gaseous GeHFCl2, name: dichlorofluorogermane by ωB97X-D3(BJ) => vibrational zero-point energy 0.369 eV, minimum harmonic frequency ω_min 149 1/cm, highest harmonic vibrational frequency 2272 1/cm
CH2* ⟶ CH* + H* at the Si-terminated (011) facet of RhSi (MnP structure type, lattice constants b < a < c) by rev-vdW-DF2 (remark: not checked against measurements) => energy change of the surface reaction, each species adsorbed on its own 0.77 eV
CH3OH adsorbed on the Mo(110) surface with 2.3 preadsorbed Cp ligands per nm², 1.75 nm² cell by optB88-vdW//rev-vdW-DF2 (remark: the same calculation in rev-vdW-DF2 missed its lab check on clean surfaces; the clean surface's cell may differ in width) => shift in adsorption energy vs. the clean surface (positive if weaker) 0.06 eV
gaseous GaH3(NMe3), name: trihydrido(trimethylamine)gallium by binary-encounter-Bethe (BEB) theory on Hartree-Fock orbitals with an ωB97M-V threshold (remark: not checked against measurements) => electron-impact TICS at 70 eV 14.4 Å², electron-impact TICS at 100 eV 14.0 Å², electron-impact TICS at 200 eV 11.3 Å², electron-impact TICS at 500 eV 6.78 Å², electron-impact TICS at 1000 eV 4.20 Å²
polar o-phase (Pca21) Hf0.5Zr0.5O2 (110) film with 5 layers of metal ions and vacuum on both sides, polar axis c, Hf and Zr in alternate planes, bare by r²SCAN+rVV10 (remark: not checked against measurements) => mean bond distance from O to its 2 nearest-neighbor cations at the surface where the vacuum level is higher 1.99 angstrom, mean QTAIM charge of O coordinated by 2 cations at the surface with the higher vacuum level -1.26 e, mean bond distance from O to its 3 nearest-neighbor cations at the surface where the vacuum level is higher 2.14 angstrom, mean QTAIM charge of O coordinated by 3 cations at the surface with the higher vacuum level -1.34 e
amorphous InGaZnO4 of low density (5.24 g/cm³), O atom (bonded to 2 In and 1 Zn; 3.83 Å from the defect) at interstitial H (charge -1; as a hydroxyl; nearest metals Zn at 2.4 Å, Zn at 2.4 Å, Ga at 2.7 Å, In at 3.0 Å and Zn at 3.4 Å) by HSE06 on r²SCAN geometries (remark: such values missed their lab check; a learned potential made the glass; metals trap two of the electrons, and in HSE06 such forms are almost never as stable as charge +1; includes a lasting rearrangement of the glass) => electric quadrupole coupling constant C_Q of the O-17 nucleus 4.65 MHz
hydrogen interstitial (H_i) in a-In-Ga-Zn-O with In:Ga:Zn = 3:1:2, 168-atom sample no. 4, Fermi level at the conduction band minimum, against ½H2 by DD-PBE0 (remark: a learned potential made the glass; the activation energy is too high, to judge by measurements) => combined formation (lowest) and long-range migration energy, E_f + E_b, in the +1 charge state 0.18 eV
Cu2O in Pn-3m, As on Cu's site by r2SCAN => shortest As–O separation, defect charge +1 2.06 angstrom, As displacement from the ideal lattice site, charge state +1 0.02 angstrom, shortest As–O separation, defect charge 0 2.11 angstrom, As displacement from the ideal lattice site, charge state 0 0.00 angstrom, shortest As–O separation, defect charge -1 1.77 angstrom, As displacement from the ideal lattice site, charge state -1 0.79 angstrom